Crystal & System & Theory & Shortest Si-Ru distance from the solute [Å] & Bader charge of the Si solute [e] & Voronoi volume of the Si solute [Å³] \\
\hline
Si at the Σ13 (31-40)[0001] symmetric tilt grain boundary in hcp Ru & most stable site, one solute atom per 0.83 nm² & r2SCAN & 2.38 & 0.52 & 13.2 \\